Calculated properties

Crystal  Functional  Largest spin moment within a sphere [μB]
VLi<sub>6</sub>Cl<sub>8</sub> Suzuki phase  r²SCAN+U  2.49